DFT results

4H-silicon carbide, arsenic–chlorine defect pair (As_Si–Cl_C), 4H polytype, charge -1, spin 1/2, on the hexagonal site of C and the hexagonal site of Si, about C1 symmetry, nucleus: C with 4 Si at 1.87 to 1.89 Å, 4.41 Å from the atom with the most spin by HSE => isotropic ¹³C hyperfine coupling constant 27.0 MHz, ¹³C anisotropic hyperfine parameter b (A∥ = a + 2b) 1.18 MHz, Voronoi atomic spin population ρ 0.014 electrons, site-projected net spin of s character (PAW sphere) 0.004 electrons, spin-up minus spin-down p occupation in the atom's PAW sphere 0.006 electrons
carbon (C) (#227), magnesium–carbon defect pair (Mg_C–Cᵢ), charge -1, spin 1/2, about Cs symmetry, nucleus: C with 4 C at 1.41 to 1.60 Å and 1 Mg at 2.31 Å, 1.41 Å from the atom with the most spin by HSE => isotropic ¹³C hyperfine coupling constant -27.6 MHz, ¹³C anisotropic hyperfine parameter b (A∥ = a + 2b) -1.02 MHz, Voronoi atomic spin population ρ -0.003 electrons, site-projected net spin of s character (PAW sphere) -0.004 electrons, spin-up minus spin-down p occupation in the atom's PAW sphere -0.020 electrons